According to rev-vdW-DF2, Al(iPr-amd)(CH3)2 adsorbed on the aluminum-terminated Ni2Al3(10-11) slab (iPr-amd: N,N'-diisopropylacetamidinate) (remark: this method missed its lab check on binding energies; some starts fell apart, so it may be short-lived) has a ΔG of adsorption at 200 °C and a pressure of 10 Pa, harmonic adsorbate model of -0.01 eV, a ΔG of adsorption at 300 °C and a pressure of 10 Pa, harmonic adsorbate model of 0.36 eV and a ΔG of adsorption at 400 °C and a pressure of 10 Pa, harmonic adsorbate model of 0.72 eV.